DFT results

tetragonal calcium rhodium gallium germanide CaRh2GaGe in I4mm, no. 107; DFT (LDA); N(E) within ~0.2 eV of EF: 0.410 states/eV per atom
SnAs4Se7 in P-3m1; r2SCAN+rVV10; me*: 0.17 m₀
monoclinic ordered Mg0.25Hg0.25Zn0.5Te0.5Se0.5 in C2, no. 5; SevenNet-0 (machine-learned potential); transverse elastic wave velocity in the polycrystal: 1.619 km/s; Debye temperature from elastic constants: 176.1 K
tetragonal ordered TiTa0.5Nb0.5Ge2As2 in I4mm, no. 107; hybrid DFT (HSE06); N(E) within ~0.4 eV of EF: 0.223 states/eV per atom; highest phonon frequency at q = 0 for the cell used in the calculation: 317.5 cm-1; E_mix (ref. TiNbGe2As2 and TiTaGe2As2, both P4mm): -0.307 meV/atom
monoclinic KSePTe in Cc, no. 9; DFT (r2SCAN); V/N: 37.3 Å³/atom
triclinic VNICl3 in P-1, no. 2; PET-MAD-S 1.6+D3(BJ) (machine-learned potential); formation energy per atom: -0.88 eV per atom
cubic Ni-Sn compound NiSn2 in Fm-3m, no. 225; MACE-MPA-0 (machine-learned potential); formation energy per atom: -0.17 eV per atom
triclinic C2F6O3 in P-1, no. 2, at a pressure of 1.5 GPa; DD-RSH-CAM; theoretical band gap Eg: 12.85 eV